| formula | space group | functional | conduction-band effective mass [m0] |
|---|---|---|---|
| sarcopside Fe3(PO4)2 | P21/c | r²SCAN+U | 40.00 |